Calculated properties

| crystal | symmetry | case | functional | net μ_spin per cell [Bohr magnetons] | maximum local spin moment [Bohr magnetons] |
|---|---|---|---|---|---|
| rhombohedral antimony telluride | R-3m, No. 166 | Cr substitutional on Sb, 1-in-14 replacement | HSE06+D3(BJ) | 3 | 3.290 |